| crystal | symmetry | method | static index of refraction (electronic only) | high-frequency dielectric constant | real refractive index (589 nm) | long-wavelength birefringence | birefringence (λ = 589 nm) | photon energy at which the direct absorption coefficient reaches 1 μm⁻¹ [eV] |
|---|---|---|---|---|---|---|---|---|
| Rb₂PaS₃ | C2/m | r²SCAN+rVV10 shifted to the HSE06 gap | 2.02 | 4.10 | 2.10 | 0.069 | 0.079 | 2.75 |
| Rb₂Pu₃ZrO₁₂ | Cm | r²SCAN shifted to the HSE06 gap | 2.21 | 4.87 | 2.57 | 0.170 | 0.386 | 2.15 |